HSE06 run on SnGdLi (#186) finished: theoretical energy gap = 0.00 eV